Calculated properties

Compound & Case & Method & Remark & Base-10 logarithm of the per-site net rate in s⁻¹ at 150 °C, assuming no competing reactions & Base-10 logarithm of the per-site net rate in s⁻¹ at 250 °C, assuming no competing reactions & Base-10 logarithm of the per-site net rate in s⁻¹ at 350 °C, assuming no competing reactions \\
\hline
amorphous HfO2 with 6.7 OH per nm² & reaction O-[C4H12NSi]* + HfCl4 → O-HfCl3* + [C4H12NSi]Cl at a full inhibitor layer of bis(dimethylamino)dimethylsilane (bound by SiMe2(NMe2)2 + H* → SiC4H12N* + C2H7N; 1.7 per nm²), less one molecule per cell,, 1.19 nm² cell, gas at 10 Pa & transition-state theory on rev-vdW-DF2//r2SCAN+rVV10 & not checked against measurements; from a constrained structure, not a true saddle; one patch of a glass that a learned potential made; other bonds change too; with estimated vibrations & -7.0 & -3.2 & -0.7 \\
bare W(110) & reaction Hf(NEtMe)4 → C12H31HfN4* + H* (by C-H scission; Hf(NEtMe)4 = tetrakis(ethylmethylamido)hafnium) at a full inhibitor layer of 3-hexyne (bound by hexyne → C6H9* + ½ H2; 3.4 per nm²), 1.48 nm² cell, gas at 10 Pa & transition-state theory on r2SCAN+rVV10 & not checked against measurements; assumes that the H is carried off; with estimated vibrations & -20.3 & -17.8 & -16.1 \\